| Formula | Symmetry | System | Method | Remark | Formation energy E_f [eV] |
|---|---|---|---|---|---|
| zinc-blende AlAs | F-43m | neutral Al vacancy, 32-atom cell, Al-rich | MACE-MPA-0 (machine-learned potential) | - | 3.34 |
| ordered Na0.75Li0.25I | P-43m, no. 215 | neutral V_Li defect, 32-atom supercell, referenced to the pure elements | PBE | - | 3.68 |
| niobium tungsten telluride (NbWTe4) | P-6m2, no. 187 | neutral V_Nb defect, 24-atom supercell, referenced to the pure elements | LDA | doubtful: it includes the strain energy of another functional's geometry | 2.58 |
| NASICON-type CaTi4P6O24 | - | neutral Ti_i defect, 35-atom supercell, referenced to the pure elements | PBEsol | - | -0.07 |
| ordered InP0.5As0.5 | P-4m2, no. 115 | neutral V_P defect, 32-atom supercell, referenced to the pure elements | PET-OMAD-S (machine-learned potential) | - | 2.24 |
| Ge2N2O | Cmc2_1, no. 36 | neutral V_N defect, 30-atom supercell, referenced to the pure elements | PBE | doubtful: it includes the strain energy of another functional's geometry | 2.32 |
| ordered Cd0.5Hg0.5Se | P3m1, no. 156 | neutral V_Se defect (next to 1 Cd and 3 Hg), 36-atom supercell, referenced to the pure elements | PBE | - | 1.40 |
| WS2 | - | neutral S-on-W antisite in a sheet, 36-atom cell, W-rich | PET-OMat-S (machine-learned potential) | - | 7.05 |
| Mn-Sn-Bi compound Mn6SnBi | P-6m2, no. 187 | neutral V_Mn defect (10-fold site), 24-atom supercell, referenced to the pure elements | PET-OMat-S (machine-learned potential) | - | 1.05 |
| yttrium scandium aluminum nitride (YScAlN3) | P3m1, no. 156 | neutral V_Al defect, 24-atom supercell, referenced to the pure elements | SevenNet-0 (machine-learned potential) | - | 7.10 |
| ordered In0.5Ga0.25Al0.25Sb | P1, no. 1 | neutral V_Sb defect (next to 1 Al, 2 Ga and 1 In), 32-atom supercell, referenced to the pure elements | r2SCAN+D3(BJ)-ATM | doubtful: it includes the strain energy of another functional's geometry | 3.21 |
| ordered SnS1.5Se0.5 | P3m1, no. 156 | neutral Se_S defect (site 3 of 6), 36-atom supercell, referenced to the pure elements | MACE-MPA-0 (machine-learned potential) | doubtful: it includes the strain energy of another functional's geometry | 0.11 |